Simulation summary

Q: What does DFT (r2SCAN) give for ZrAgSn2 (P4/nmm)?
A: The ħω_p,a is 4.4 eV and the c-axis plasma frequency is 3.4 eV.

Q: What does DFT (r2SCAN) give for Hf2Pt2AlBi (I-42d)?
A: The highest longitudinal-optic (LO) polar mode frequency is 285 cm^-1.